Simulation summary

DFT-HSE06 run on wurtzite gallium nitride (#186), (Fe_Ga–Sn_Ga) defect complex, charge 0, spin 2, about Cs symmetry, nucleus: Ga with 4 N at 1.90 to 1.97 Å, 3.2 Å from the atom with the most spin, mean of 2 alike finished: ⁶⁹Ga nuclear quadrupole coupling eQV_zz/h = -12.1 MHz, electric field gradient asymmetry parameter = 0.45, spin density integrated over the atom's Voronoi cell = 0.007 electrons, Ns↑ − Ns↓ in the atom's PAW sphere = 0.001 electrons, spin-up minus spin-down p occupation in the atom's PAW sphere = 0.002 electrons, d-projected spin magnetization within the atom's PAW sphere = 0.003 electrons
HSE06 on r2SCAN geometries run on amorphous Ga-Zn oxide (Ga:Zn = 2:1), O atom (bonded to 3 Ga at 1.89 to 1.91 Å), defect-free, quenched sample 4 (remark: such values missed their lab check; a learned potential made the glass) finished: electric quadrupole coupling constant C_Q of the O-17 nucleus = 5.05 MHz
harmonic transition-state theory on r2SCAN+rVV10//rev-vdW-DF2 run on MoI4* + SiH3* → MoI3* + SiH3I* over the Mo/Si-terminated (110) surface of the tetragonal polymorph of MoSi2 (remark: the same calculation in rev-vdW-DF2 missed its lab check on barriers) finished: log10 of the forward reaction rate per site in s⁻¹ at unit coverages and 200 °C = 7.9, log10 of the forward reaction rate per site in s⁻¹ at unit coverages and 300 °C = 8.7, log10 of the forward reaction rate per site in s⁻¹ at unit coverages and 400 °C = 9.3, log₁₀(k_−1/s⁻¹), reverse step, per site with θ = 1 for each reacting adsorbate, T = 300 °C = 12.8
DD-PBE0 on HSE06 geometries run on zinc-blende gallium arsenide (#216), (B_Ga–v_As) defect complex, charge 0, spin 1/2, about Cs symmetry, nucleus: As with 4 Ga at 2.44 to 2.50 Å, 6.59 Å from the atom with the most spin, mean of 2 alike (remark: this charge is never the stable one) finished: arsenic-75 quadrupolar coupling constant CQ = -23.1 MHz, spin density integrated over the atom's Voronoi cell = 0.006 electrons